{"formula": "CuHf2N4Sc", "sg": "No. 164", "xc": "derived from r2SCAN, and from the RPA on the lowest face (on RPBE's orbitals, with r2SCAN's relaxation)", "Griffith critical stress intensity factor from the random-phase approximation [MPa √m]": 0.73}
{"formula": "3R-AlCuO2", "xc": "derived from r2SCAN, and from the RPA on the lowest face (on RPBE's orbitals, with r2SCAN's relaxation)", "Griffith critical stress intensity factor from the random-phase approximation [MPa √m]": 0.7}